First-principles data

* low-density amorphous InGaZnO4 (5.24 g/cm³), Zn atom (neighbours O at 1.83, 1.91 and 2.08 Å; nearest metal Ga at 2.68 Å; 2.15 Å from the defect) at an O vacancy (charge +1; the missing O was bonded to 2 Ga and 2 Zn; nearest metals Ga at 1.7 Å, Zn at 2.1 Å, Zn at 2.3 Å, Ga at 2.6 Å and Zn at 3.5 Å): LAK on r²SCAN geometries (remark: not checked against measurements; a learned potential made the glass; the structure isn't a minimum in HSE06; the isotropic part lacks core polarization; this form is never the stable one in HSE06) isotropic ⁶⁷Zn hyperfine coupling 24.5 MHz, principal ⁶⁷Zn hyperfine value (smallest in size) 17.4 MHz, principal ⁶⁷Zn hyperfine value (middle in size) 21.9 MHz, principal ⁶⁷Zn hyperfine value (largest in size) 34.3 MHz